{"formula": "TlCoTi2O6", "sg": "P-31m", "xc": "r2SCAN meta-GGA", "net magnetic moment μ [μB/atom]": 0.00}